First-principles data

- Pt3NiTi2Si2 (Pm, monoclinic): SevenNet-l3i5 (machine-learned potential) lowest optical phonon frequency at Γ (imaginary shown as negative) 51.24 cm-1